We ran rev-vdW-DF2//r2SCAN+rVV10 on the reaction [C4H9S]* + Ru(acac)3 → acac* + [C4H9S]Ru(acac)2 (Ru(acac)3 = tris(acetylacetonato)ruthenium) at a full inhibitor layer of butanethiol (bound by BuSH → C4H9S* + ½ H2; 5.7 per nm²) on Ru(0001) (clean surface) (slab cell with a surface area of 1.57 nm²) (remark: not checked against measurements; a surface atom is drawn up, over an unknown barrier; an inhibitor lifts off the surface, over an unknown barrier; includes a rearrangement of the surface; its electronic state is in doubt; the top may be a constrained point on the way into the layer) and found that its ETS relative to the separated reactants is 6.90 eV. When the reaction O-H* + Ru(acac)2(CO)2 → O-Ru(acac)(CO)2* + Hacac (Ru(acac)2(CO)2 = bis(acetylacetonato)dicarbonylruthenium) at a full inhibitor layer of (dimethylamino)trimethylsilane (bound by SiMe3(NMe2) + H* → SiC3H9* + C2H7N; 2.8 per nm²), less one molecule per cell, on amorphous SiO2 with 4.1 OH per nm² (1.45 nm² cell) is calculated with rev-vdW-DF2//r2SCAN+rVV10 (remark: not checked against measurements; one patch of a glass that a learned potential made; the slab has a lower form; the top may be a constrained point on the way into the layer), the ETS relative to the separated reactants is 0.51 eV and the ΔE‡ shift of the TS level by the inhibitor (inhibited − uninhibited, best site on each) is 0.64 eV. When the reaction [C6H13S]* + Mo(CO)6 → [C6H13S]Mo(CO)5* + CO at a full inhibitor layer of hexanethiol (bound by HexSH → C6H13S* + ½ H2; 5.6 per nm²) on pristine (100) surface of TiN (slab cell with a surface area of 1.78 nm²) is calculated with r2SCAN+rVV10 (remark: not checked against measurements; from a constrained structure, not a true saddle; its electronic state is in doubt), the energy barrier with respect to the adsorbed state is 5.87 eV. When bis(cyclopentadienyl)ruthenium adsorbed on hydroxylated monoclinic HfO2(-111) surface with 2.3 terminal and 2.3 bridging OH groups per nm² (slab cell with a surface area of 1.31 nm²) is calculated with r2SCAN+rVV10 (remark: not checked against measurements; the reference surface relaxed to a lower form), the molecular adsorption energy (negative if bound) is -0.85 eV.